DFT results

* AuGeTaO$_{5}$ (space group C2/c): r²SCAN lowest zone-centre optic mode frequency (negative when imaginary) -127.8 cm^-1, average high-frequency dielectric constant 4.656, directionally averaged long-wavelength refractive index 2.158
* ceria (CeO$_{2}$) (space group Fm$\bar{3}$m), (111) in-plane biaxial strain of +1.5%, no out-of-plane cell relaxation: r²SCAN theoretical bandgap 2.06 eV; vs observed: unstrained CeO2 (Fm-3m): band gap = 3.2 eV (approximate value)
* MnPt8 (space group I4/mmm), +6.75% shear strain between [100] and [001]: HISS (remark: doubtful) elastic strain energy 26.98 meV/atom, stress in shear 8.495 GPa
* Sn7Ge6PbSi2 (space group Pm): SevenNet-l3i5 (machine-learned potential) Voigt–Reuss–Hill shear modulus 15.15 GPa, Young's modulus (Voigt–Reuss–Hill average) 41.34 GPa, highest Γ-point phonon frequency of the simulation cell 330.1 cm^-1, ΔH$_{mix}$ relative to Sn$_{7}$Ge$_{6}$Si$_{3}$ (Pm) and Sn$_{7}$Ge$_{6}$Pb$_{3}$ (Pm) 18.38 meV/atom, Hill-averaged Poisson ratio 0.364, longitudinal wave velocity of the polycrystalline aggregate 3.614 km s⁻¹